- Pd₄Ba₅As₄ in Immm, No. 71, temperature: 1200: PET-MAD max(αa, αb, αc) − min(αa, αb, αc) for 300–1200 K (MD, universal ML potential) 8.3 ppm/°C